Al8SbAs7 [F-43m], K on Al's site, an ordered alloy, on the 16e site with 4 As neighbours at a mean 2.48 Å
functional: r²SCAN
Bader charge of the K atom in charge state 0: 0.74 e
Bader charge of the K atom in charge state -2: 0.73 e

ceria (cerium(IV) oxide), Kᵢ
functional: r²SCAN
Bader charge of the K atom in charge state +1: 0.73 e